Compound	Method	Remark	Activation energy relative to the separately adsorbed reactants [eV]
RuCl4* + H* -> RuCl3* + HCl* step on the Ru/Si-terminated CsCl-type RuSi(110) slab	RPBE//rev-vdW-DF2	only an estimate, as no saddle converged	0.76
reaction CH3C(O)2CHC(C)O* + O* → CH3C(O)2CC(C)O* + OH* on the Mo(110) surface	optB88-vdW//rev-vdW-DF2	the same calculation in rev-vdW-DF2 missed its lab check	2.19